DFT results

Formula, System, Functional, Wiberg bond order from Cu to the ligand's phosphoryl O, Minimum Cu–water Wiberg bond order, Maximum copper–water bond order (Wiberg)
uncharged aqueous species [Cu(H2PO4)(H2O)3], "roughly tetrahedral, singlet, ligand bound by 1 phosphoryl O, protonated at phosphoryl O ×2; ligand, in any protonation state: phosphate", ωB97M-V/SMD//B3LYP-D4 with no outer waters, 0.17, 0.06, 0.15